Simulation summary

OsSbS (space group P2_1/c) by HSE06 hybrid DFT → calculated bandgap energy 1.9 eV; vs observed: band gap = 1.2 eV (thermal gap, from data above 700 K, resistivity vs temperature)